{"compound": "trigonal PbSi7C8", "space_group": "P3m1", "method": "GFN1-xTB (tight binding)", "orientationally averaged effective hole mass (harmonic average) [mₑ]": 1.553, "polycrystalline shear modulus in the Voigt-Reuss-Hill approximation [GPa]": 121.4, "Young's modulus E in the Hill approximation [GPa]": 299.9, "elastic modulus C11 [GPa]": 367.4, "elastic modulus C12 [GPa]": 116.8}
{"compound": "triclinic Ge2HfSiN4O2", "space_group": "P1", "system": "under uniaxial strain of +2% in the [010] direction, other dimensions fixed", "method": "GGA-PBEsol", "orientationally averaged effective hole mass (harmonic average) [mₑ]": 2.564}
{"compound": "tetragonal KScHf2O6", "space_group": "P4/mmm", "method": "GGA-PBE", "remark": "doubtful", "orientationally averaged effective hole mass (harmonic average) [mₑ]": 1.216}
{"compound": "trigonal CdZn5STe5", "space_group": "P3m1", "method": "r²SCAN+D3(BJ)", "orientationally averaged effective hole mass (harmonic average) [mₑ]": 0.346}